Computed values

When the scandium niobium silicide ScNb₂Si in P4/mmm is calculated with r²SCAN, the (ρλ)_c is 13.99 10⁻¹⁶ Ω m².